Calculated properties

Compound & Case & Method & Remark & Result \\
\hline
the aqueous cleavage of the Si-O bond of Si(OH)F2-OSiH3 (a cluster model of SiO2) by HF2⁻ with NH4⁺ & 3 further explicit waters, etchant at 1 mol/L, its parts already together, associative path & PBE0-D3(BJ)/SMD//B3LYP-D4 & this method missed its lab check & Gibbs energy barrier at 25 °C (largest rise from the reactants or any minimum reached first) 47.3 kJ/mol; log10 of the Eyring rate per bond in s⁻¹ (25 °C, 1 mol/L of preassociated etchant) 4.5 \\
aqueous cleavage of the Si-O bond of Si(CH=CH2)(OH)2-OSiH3 (a cluster model of a low-k film or a silane's monolayer) by acid hydrolysis with H3O⁺ & 3 further explicit waters, etchant at 1 mol/L, associative path & PBE0-D3(BJ)/SMD//B3LYP-D4 & this method missed its lab check; a structure keeps a stray imaginary mode; probably too high, as the hydronium must stay beside the bond & Gibbs energy barrier at 25 °C (largest rise from the reactants or any minimum reached first) 87.2 kJ/mol; log10 of the Eyring rate per bond in s⁻¹ (25 °C, 1 mol/L of etchant) -2.5 \\
the aqueous cleavage of the Si-Si bond of Si(AsH2)(SiH3)(OH)-SiH3 (a cluster model of silicon with arsenic) by OH⁻ & 3 further explicit waters, etchant at 1 mol/L, associative path & PBE0-D3(BJ)/SMD//B3LYP-D4 & this method missed its lab check & Gibbs energy barrier at 25 °C (largest rise from the reactants or any minimum reached first) 61.3 kJ/mol; log10 of the Eyring rate per bond in s⁻¹ (25 °C, 1 mol/L of etchant) 2.1 \\
Ge–Si bond cleavage in Ge(GeH3)2(OH)-SiH3 (a cluster model of SiGe) by HF in aqueous solution & 3 further explicit waters, etchant at 1 mol/L, direct path with no adduct & ωB97M-V/SMD//B3LYP-D4 & this method missed its lab check; ωB97M-V's barriers for Ge and SiGe are far above those from measured etch rates & Gibbs energy barrier at 25 °C (largest rise from the reactants or any minimum reached first) 151.1 kJ/mol; log10 of the Eyring rate per bond in s⁻¹ (25 °C, 1 mol/L of etchant) -13.7; log10 of the second-order Eyring rate constant per bond in L mol⁻¹ s⁻¹ (25 °C, dilute limit) -13.7 \\
Ge-Si bond breaking by HF2⁻(aq) in SiGe modeled as a Ge(SiH3)(OH)2-SiH3 cluster & 1 further explicit water, etchant at 1 mol/L, associative path & DLPNO-CCSD(T)/CBS//B3LYP-D4 plus ωB97M-V/SMD solvation & this method missed its lab check; rough, as its top isn't a saddle; with so few waters the separated reactants lie too high, so the etchant seems too reactive; ωB97M-V's barriers for Ge and SiGe are far above those from measured etch rates & Gibbs energy barrier at 25 °C (largest rise from the reactants or any minimum reached first) 139.7 kJ/mol; log10 of the Eyring rate per bond in s⁻¹ (25 °C, 1 mol/L of etchant) -11.7 \\
aqueous WO2(OH)-OWO2OH + Cl⁻ reaction (W–O cleavage, WO3 cluster model) & 3 further explicit waters, etchant at 1 mol/L, a path on which the metal first binds the new group & ωB97M-V/SMD//B3LYP-D4 & this method missed its lab check; the metal has fewer neighbors than in many solids, so may react far more easily than its film; the metal may hold too few waters; ωB97M-V's barriers on metals are below measured ones; forms with a further bridge, which can be much lower, were left out & Gibbs energy barrier at 25 °C (largest rise from the reactants or any minimum reached first) 43.2 kJ/mol; log10 of the Eyring rate per bond in s⁻¹ (25 °C, 1 mol/L of etchant) 5.2 \\
Si–Si bond cleavage in the silicon cluster model SiH2(SiH3)-SiH3 by two HF molecules in aqueous solution & 3 further explicit waters, etchant at 1 mol/L, its parts already together, direct path with no adduct & r²SCAN-D4/SMD//B3LYP-D4 & this method missed its lab check & Gibbs energy barrier at 25 °C (largest rise from the reactants or any minimum reached first) 119.5 kJ/mol; log10 of the Eyring rate per bond in s⁻¹ (25 °C, 1 mol/L of preassociated etchant) -8.1 \\
aqueous-phase reaction between HF2⁻ and SiH2(OSiH3)–OSiH3 (hydrogen silsesquioxane cluster model) that breaks the Si–O bond & 3 further explicit waters, etchant at 1 mol/L, associative path & ωB97M-V/C-PCM//B3LYP-D4 & this method missed its lab check & Gibbs energy barrier at 25 °C (largest rise from the reactants or any minimum reached first) 47.5 kJ/mol; log10 of the Eyring rate per bond in s⁻¹ (25 °C, 1 mol/L of etchant) 4.5 \\
the aqueous cleavage of the Si-O bond of Si(CH3)(OH)2-OSiH3 (a cluster model of a low-k organosilicate) by H2PO4⁻ & 3 further explicit waters, etchant at 1 mol/L, associative path & PBE0-D3(BJ)/SMD//B3LYP-D4 & this method missed its lab check & Gibbs energy barrier at 25 °C (largest rise from the reactants or any minimum reached first) 71.5 kJ/mol; log10 of the Eyring rate per bond in s⁻¹ (25 °C, 1 mol/L of etchant) 0.3 \\
aqueous SiH2(OH)-Ge(SiH3)3 + F⁻ reaction (Si–Ge cleavage, SiGe cluster model) & 3 further explicit waters, etchant at 1 mol/L, an alternative to the lowest path found, direct path with no adduct & ωB97M-V/C-PCM//B3LYP-D4 & this method missed its lab check; ωB97M-V's barriers for Ge and SiGe are far above those from measured etch rates & Gibbs energy barrier at 25 °C (largest rise from the reactants or any minimum reached first) 77.7 kJ/mol \\
aqueous cleavage of the Ga-O bond of Ga(OH)2(H2O)-OZn(OH)(H2O)2 (a cluster model of an oxide of In, Ga, Zn or Sn, such as IGZO or ITO) by HF with H3O⁺ & 3 further explicit waters, etchant at 1 mol/L, its parts already together, a path on which the metal first binds the new group & r²SCAN-D4/SMD//B3LYP-D4 & this method missed its lab check; the metal has fewer neighbors than in many solids, so may react far more easily than its film; the metal may hold too few waters; ωB97M-V's barriers on metals are below measured ones; forms with a further bridge, which can be much lower, were left out & Gibbs energy barrier at 25 °C (largest rise from the reactants or any minimum reached first) 58.7 kJ/mol; log10 of the Eyring rate per bond in s⁻¹ (25 °C, 1 mol/L of preassociated etchant) 2.5 \\
cleavage of the Ge–H bond in the Ge(SiH3)F2–H cluster model of SiGe by HF2⁻ in aqueous solution & 3 further explicit waters, etchant at 1 mol/L, associative path & PBE0-D3(BJ)/SMD//B3LYP-D4 & this method missed its lab check; ωB97M-V's barriers for Ge and SiGe are far above those from measured etch rates & Gibbs energy barrier at 25 °C (largest rise from the reactants or any minimum reached first) 102.0 kJ/mol; log10 of the Eyring rate per bond in s⁻¹ (25 °C, 1 mol/L of etchant) -5.1 \\
aqueous cleavage of the Si-Si bond of SiH2-SiH2 in the ring SiH2(SiH2)3 (a cluster model of amorphous silicon) by HF & 3 further explicit waters, etchant at 1 mol/L, an alternative to the lowest path found, associative path & ωB97M-V/C-PCM//B3LYP-D4 & this method missed its lab check & Gibbs energy barrier at 25 °C (largest rise from the reactants or any minimum reached first) 101.9 kJ/mol \\
rupture of the silicon–carbon bond of the low-k organosilicate model compound SiF3-CH3 by the HF2⁻ anion in an aqueous medium & 2 further explicit waters, etchant at 1 mol/L, associative path & PBE0-D3(BJ)/SMD//B3LYP-D4 & this method missed its lab check & Gibbs energy barrier at 25 °C (largest rise from the reactants or any minimum reached first) 123.6 kJ/mol; log10 of the Eyring rate per bond in s⁻¹ (25 °C, 1 mol/L of etchant) -8.9 \\
Si-Si scission by HF(aq) (Si model cluster: SiH2(SiH3)-SiH3) & no further explicit waters, etchant at 1 mol/L, direct path with no adduct & ωB97M-V/SMD//B3LYP-D4 & this method missed its lab check & Gibbs energy barrier at 25 °C (largest rise from the reactants or any minimum reached first) 187.7 kJ/mol; log10 of the Eyring rate per bond in s⁻¹ (25 °C, 1 mol/L of etchant) -20.1; log10 of the second-order Eyring rate constant per bond in L mol⁻¹ s⁻¹ (25 °C, dilute limit) -20.1 \\
neutral hydrolysis of the Si-O bond in the silicon oxynitride cluster model Si(NH2)2(OH)-OSiH3 in water & 3 further explicit waters, in pure water, associative path & DLPNO-CCSD(T)/CBS//B3LYP-D4 plus ωB97M-V/SMD solvation & this method missed its lab check; probably overstates the barrier, as another protonated group would leave first & Gibbs energy barrier at 25 °C (largest rise from the reactants or any minimum reached first, even off the path) 75.9 kJ/mol; log10 of the Eyring rate per bond in s⁻¹ (25 °C, in pure water) -0.5 \\
the aqueous cleavage of the Si-N bond of Si(OH)3-N(SiH3)2 (a cluster model of silicon nitride) by HF2⁻ & 3 further explicit waters, etchant at 1 mol/L, associative path & PBE0-D3(BJ)/SMD//B3LYP-D4 & this method missed its lab check; ωB97M-V's Si-N barriers are far below those from measured etch rates & Gibbs energy barrier at 25 °C (largest rise from the reactants or any minimum reached first) 65.4 kJ/mol; log10 of the Eyring rate per bond in s⁻¹ (25 °C, 1 mol/L of etchant) 1.3 \\
aqueous oxidation of the Si-Si bond of Si(SiH3)(PH2)(OH)-SiH3 (a cluster model of silicon with phosphorus) by peracetic acid & 3 further explicit waters, etchant at 1 mol/L, multistep oxidation & PBE0-D3(BJ)/SMD//B3LYP-D4 & this method missed its lab check & Gibbs energy barrier at 25 °C (largest rise from the reactants or any minimum reached first) 78.0 kJ/mol; log10 of the Eyring rate per bond in s⁻¹ (25 °C, 1 mol/L of etchant) -0.9 \\
the aqueous cleavage of the Ge-Ge bond of GeH3-GeH3 (a cluster model of germanium) by HF2⁻ & 3 further explicit waters, etchant at 1 mol/L, direct path with no adduct & ωB97M-V/C-PCM//B3LYP-D4 & this method missed its lab check; rough, as its top isn't a saddle; ωB97M-V's barriers for Ge and SiGe are far above those from measured etch rates & Gibbs energy barrier at 25 °C (largest rise from the reactants or any minimum reached first) 146.7 kJ/mol; log10 of the Eyring rate per bond in s⁻¹ (25 °C, 1 mol/L of etchant) -12.9 \\
Si–Si bond hydrolysis by liquid water at the (100)-like SiH(OH)-Si edge site of the H-terminated Si10 cage cluster & 3 further explicit waters, in pure water, direct path with no adduct & PBE0-D3(BJ)/SMD//B3LYP-D4 & this method missed its lab check & Gibbs energy barrier at 25 °C (largest rise from the reactants or any minimum reached first) 74.3 kJ/mol; log10 of the Eyring rate per bond in s⁻¹ (25 °C, in pure water) -0.2 \\
the aqueous cleavage of the Si-N bond of SiH(OH)2-NHSiH3 (a cluster model of silicon nitride) by F⁻ & 3 further explicit waters, etchant at 1 mol/L, associative path & LC-ωPBE-D3(BJ)/SMD//B3LYP-D4 & this method missed its lab check; ωB97M-V's Si-N barriers are far below those from measured etch rates & Gibbs energy barrier at 25 °C (largest rise from the reactants or any minimum reached first) 67.2 kJ/mol; log10 of the Eyring rate per bond in s⁻¹ (25 °C, 1 mol/L of etchant) 1.0 \\
aqueous Si(GeH3)2F-GeH3 + F⁻ reaction (Si–Ge cleavage, SiGe cluster model) & 3 further explicit waters, etchant at 1 mol/L, associative path & ωB97M-V/SMD//B3LYP-D4 & this method missed its lab check; ωB97M-V's barriers for Ge and SiGe are far above those from measured etch rates & Gibbs energy barrier at 25 °C (largest rise from the reactants or any minimum reached first) 51.6 kJ/mol; log10 of the Eyring rate per bond in s⁻¹ (25 °C, 1 mol/L of etchant) 3.8; log10 of the second-order Eyring rate constant per bond in L mol⁻¹ s⁻¹ (25 °C, dilute limit) 3.8 \\
aqueous cleavage of the Si-O bond of Si(OH)2F-OSi(OH)3 (a cluster model of SiO2) by water (helped by acetic acid) & 3 further explicit waters, etchant at 1 mol/L, associative path & LC-ωPBE-D3(BJ)/SMD//B3LYP-D4 & this method missed its lab check & Gibbs energy barrier at 25 °C (largest rise from the reactants or any minimum reached first) 52.3 kJ/mol; log10 of the Eyring rate per bond in s⁻¹ (25 °C, 1 mol/L of etchant) 3.6 \\
Ge-O bond breaking by HF2⁻(aq) in GeO2 modeled as a GeCl(OH)2-OGeH3 cluster & 3 further explicit waters, etchant at 1 mol/L, associative path & r²SCAN-D4/SMD//B3LYP-D4 & this method missed its lab check & Gibbs energy barrier at 25 °C (largest rise from the reactants or any minimum reached first) 34.5 kJ/mol; log10 of the Eyring rate per bond in s⁻¹ (25 °C, 1 mol/L of etchant) 6.8 \\